compound & symmetry & system & functional & remark & result \\
\hline
Sc4SnCN2 & P3m1 & - & phonons alone in PBEsol, at 300 K & - & electron mean free path at room temperature 9.0 nm \\
LaBiO2Te & I41/amd & - & r2SCAN+rVV10 & - & calculated density 8.02 g/cc; energy above the lowest-energy combination of other phases 21 meV atom⁻¹; atomization energy per atom 5.17 eV atom⁻¹ \\
Cs3Sb2I7Br2 & C2 & - & r²SCAN & - & calculated band gap E$_g$ 1.3 eV \\
Tl5TaO5 & Cmc21 & - & r2SCAN, averaged at 300 K & - & average effective mass of holes 1.26 m_e \\
NiRuIr$_2$ & I4/mmm & - & GGA-PBEsol & - & V/N 13 Å3/atom \\
Sc$_3$Mg & P6$_3$/mmc & - & r²SCAN & the magnetic order is undecided & net magnetic moment μ 0.4 μB/atom \\
BiScO3 & R3c & - & r²SCAN & - & calculated density 7.27 g/cc; energy above the lowest-energy combination of other phases 27 meV atom⁻¹; atomization energy per atom 5.51 eV atom⁻¹ \\
CsBaRhH6 & F-43m & - & r²SCAN & - & V/N 16 Å3/atom \\
ZrTe$_2$Se & P2$_1$/m & - & r2SCAN+rVV10 & - & energy width of the hyperbolic regime 0.00 eV; chroma C* 3; CIELAB lightness 72; color coordinate a* 0.00; b* (yellowness/blueness) 3; solar absorptance α$_s$ (flat surface) 57 % \\
As$_4$SeS$_4$ & C2/c & - & r2SCAN+rVV10 & - & rigidity modulus 10.3 GPa; Young modulus 25.3 GPa \\
zinc carbide & P-3m1 & wavelength: 633, thickness: 10 & r2SCAN, for the best-conducting or the mean polarisation & - & E$_{pl}$ of the lowest plasmon mode (best-conducting or average polarization) 8.27 eV \\
TiNbRu$_2$ & Fm-3m & - & r²SCAN & - & ΔE$_f$ -0.5 eV atom⁻¹ \\
NdCdOBr3 & R-3m & temperature: 300 & Boltzmann equation in r2SCAN+rVV10 & - & lattice thermal conductivity (κ$_{xx}$ + κ$_{yy}$ + κ$_{zz}$)/3 at room temperature (r2SCAN, BTE) 3.60 W/m·K; mean relative phonon linewidth at room temperature (dispersion-corrected r2SCAN) 2.8 %; r2SCAN BTE coherent share of κ$_{lat}$ at room temperature 3 % \\
Zr$_4$C$_3$N & Pm-3m & - & GGA-PBEsol & - & line resistivity at 8 nm linewidth and 300 K (square cross-section) 29.8 μΩ-cm \\
Mg$_3$Si$_6$P$_8$ & P4$_3$32 & - & r²SCAN & - & electronic part of the relative permittivity (ε$_{el}$) 8.20 \\
KH$_3$F$_4$ & R-3c & - & HSE & - & calculated direct gap E$_g$^dir 9.99 eV \\